Crystal; Symmetry; System; Theory; Remark; Result
Ir2Co; I4/mmm; (101) surface, 10.3 Å film; r2SCAN; -; "DOS within ~0.2 eV of EF 1.197 states/eV per atom; degree of spin polarisation around EF -3.75 %; highest spin moment of any atom 2.033 Bohr magnetons"
monoclinic Y3Au4Ga2; C2/m, monoclinic; (0 0 1) face, 7.7 Å thick film; optB88-vdW; -; DOS within ~0.2 eV of EF 0.754 states/eV per atom
rock-salt InSe; Fm-3m; (001) surface, 11.6 Å film; HSE12s; -; DOS within ~0.2 eV of EF 0.364 states/eV per atom
cubic MgTaRu2; Fm-3m, cubic; (1 1 0) face, 8.8 Å thick film; r2SCAN; -; DOS within ~0.2 eV of EF 0.718 states/eV per atom
tetragonal VFePtPd; I-4m2, tetragonal; (1 0 0) face, 3.8 Å thick film; HSE06; -; "DOS within ~0.2 eV of EF 0.442 states/eV per atom; degree of spin polarisation around EF -28.22 %; highest spin moment of any atom 3.582 Bohr magnetons"
orthorhombic Rh2B; Pnnm, orthorhombic; (0 0 1) face, 9.4 Å thick film; BLYP; -; DOS within ~0.2 eV of EF 1.078 states/eV per atom
tetragonal CrMn2Ga; P4/mmm, tetragonal; (1 1 0) face, 4.0 Å thick film; HSE06; -; "DOS within ~0.2 eV of EF 0.424 states/eV per atom; degree of spin polarisation around EF -4.77 %; highest spin moment of any atom 4.410 Bohr magnetons"
trigonal Pt3Bi4Te2; P31m, trigonal; (10-10) face, 18.3 Å thick film; r2SCAN; -; DOS within ~0.2 eV of EF 0.426 states/eV per atom
ThPd2Ge2; -; slab model of the (100) surface, roughly 8 Å in thickness, outermost Ge sites occupied by Ga; r2SCAN; -; DOS within ~0.2 eV of EF 0.521 states/eV per atom
tetragonal NbW4Mo5; P4/mmm, tetragonal; -; mTASK; -; DOS within ~0.2 eV of EF 0.512 states/eV per atom
monoclinic La3PdZn; C2/m, monoclinic; -; HSE06; -; DOS within ~0.2 eV of EF 0.720 states/eV per atom
tetragonal Ag2Cu7; I4/mmm, tetragonal; (1 0 1) face, 10.9 Å thick film; r2SCAN; -; DOS within ~0.2 eV of EF 0.287 states/eV per atom
CrB-type ScGa; -; (1 0 0) face, 15.8 Å thick film; LDA; -; DOS within ~0.2 eV of EF 0.966 states/eV per atom
cubic Ra2SrPtO6; Fm-3m, cubic; (1 1 0) face, 6.1 Å thick film; r2SCAN; -; DOS within ~0.2 eV of EF 1.050 states/eV per atom
trigonal HfZrCTe; P-3m1, trigonal; -; MS1; -; DOS within ~0.2 eV of EF 0.219 states/eV per atom
Mn2FeGa; -; slab model of the (110) surface, roughly 8 Å in thickness, outermost Ga sites occupied by Sn; rMS-RPBEl; -; "DOS within ~0.2 eV of EF 0.929 states/eV per atom; degree of spin polarisation around EF 12.94 %; highest spin moment of any atom 3.116 Bohr magnetons"
trigonal Fe7Co2; P-3m1, trigonal; -; HSE06; -; "DOS within ~0.2 eV of EF 0.372 states/eV per atom; degree of spin polarisation around EF -54.76 %; highest spin moment of any atom 3.027 Bohr magnetons"
Zr3TaSe8; C2/m; sheet, 1 layer; optB88-vdW; -; DOS within ~0.2 eV of EF 0.323 states/eV per atom
monoclinic Fe2Pd8Au; C2/m, monoclinic; (0 0 1) face, 11.8 Å thick film; PBEsol; -; "DOS within ~0.2 eV of EF 0.771 states/eV per atom; degree of spin polarisation around EF -44.59 %; highest spin moment of any atom 3.391 Bohr magnetons"
tetragonal Mg4Au3Ga; P4/mmm, tetragonal; (1 1 0) face, 9.3 Å thick film; LDA; doubtful; DOS within ~0.2 eV of EF 0.295 states/eV per atom
NbRhAl2; -; (110) film, about 8 Å thick (on the ordered crystal's own axes), with Co for the outermost Al; PBEsol; -; "DOS within ~0.2 eV of EF 1.125 states/eV per atom; degree of spin polarisation around EF -6.22 %; highest spin moment of any atom 0.390 Bohr magnetons"
AsTe2; -; (0001) film, about 11 Å thick; PBEsol; -; DOS within ~0.2 eV of EF 1.125 states/eV per atom
cubic MnFeAl2; Fm-3m, cubic; (1 1 0) face, 6.1 Å thick film; optPBE-vdW; -; "DOS within ~0.2 eV of EF 0.878 states/eV per atom; degree of spin polarisation around EF -49.11 %; highest spin moment of any atom 2.973 Bohr magnetons"
RuRh3; P63/mmc; (10-10) surface, 9.3 Å film; HSE06; doubtful; DOS within ~0.2 eV of EF 1.149 states/eV per atom
ScAl2Si2; P-3m1; -; LDA; -; DOS within ~0.2 eV of EF 0.373 states/eV per atom
tetragonal YbNi2Ge2; I4/mmm, tetragonal; (1 0 0) face, 8.0 Å thick film; r2SCAN; doubtful; DOS within ~0.2 eV of EF 1.567 states/eV per atom
Hf6Sb2As; -; slab model of the (10-10) surface, ~13 Å thick, indexed on the ordered crystal's axes, outermost Hf replaced by Ti; PBEsol; -; "DOS within ~0.2 eV of EF 0.784 states/eV per atom; degree of spin polarisation around EF -0.01 %; highest spin moment of any atom 0.068 Bohr magnetons"
orthorhombic HfAs; Cmcm, orthorhombic; (0 0 1) face, 17.5 Å thick film; HSE06; -; DOS within ~0.2 eV of EF 0.232 states/eV per atom
Nb2Au; -; slab model of the (100) surface, roughly 8 Å in thickness, outermost Nb sites occupied by Zr; PBEsol; doubtful: the average over energy may be far from the value at the Fermi level itself, and can even change the other way; DOS within ~0.2 eV of EF 1.008 states/eV per atom
rhombohedral Pt2AgB; R3m, rhombohedral; (11-20) face, 4.5 Å thick film; r2SCAN; doubtful; DOS within ~0.2 eV of EF 0.389 states/eV per atom
monoclinic Nb2Rh5Pt5; C2/m, monoclinic; (1 0 0) face, 15.6 Å thick film; r2SCAN; -; DOS within ~0.2 eV of EF 0.975 states/eV per atom
monoclinic Sc5ZrP6; C2/m, monoclinic; (0 1 0) face, 5.6 Å thick film; PBEsol; -; DOS within ~0.2 eV of EF 0.476 states/eV per atom